Task: estimate the HSE result for CaMg3O4 (Cmmm).
Answer: electronic permittivity 3.16, refractive index 1.78, birefringence 0.001, reflectance below the gap 0.079 and electronic polarisability 8.37 Å³ per formula unit